{"compound": "Mo₂S₃Se", "system": "free-standing 2D crystal, uniaxial ε = +0.75% along the shortest lattice translation", "method": "DFT (PBE)", "remark": "doubtful", "electron affinity [eV]": 3.98}
{"compound": "HfSn3Se6S2", "system": "sheet, +1.5% biaxial strain in its plane", "method": "DFT (PBEsol)", "electron affinity [eV]": 5.92}
{"compound": "Sn2Ge2P2IBr", "system": "sheet, +0.75% biaxial strain in its plane", "method": "DFT (r2SCAN)", "remark": "doubtful: the k-points may have missed a band edge, or a crossing of bands", "electron affinity [eV]": 4.24}
{"compound": "V₂Sn₃O₈", "system": "free-standing 2D crystal, both in-plane lattice constants changed by +1.2%", "method": "DFT (PBEsol)", "electron affinity [eV]": 3.53}
{"compound": "Pb₅CdO₆", "system": "free-standing 2D crystal, uniaxial strain ε_yy = -0.5%, y in-plane and ⊥ shortest lattice vector", "method": "revPBE", "electron affinity [eV]": 1.81}
{"compound": "CrGeTe3", "system": "sheet", "method": "DFT-LDA", "electron affinity [eV]": 4.86}
{"compound": "Si2AsP", "system": "sheet, +2% biaxial strain in its plane", "method": "hybrid DFT (HSE06)", "remark": "doubtful", "electron affinity [eV]": 3.80}
{"compound": "SnO₂", "system": "free-standing 2D crystal, uniaxial strain ε_yy = +2%, y in-plane and ⊥ shortest lattice vector", "method": "rSCAN", "electron affinity [eV]": 5.51}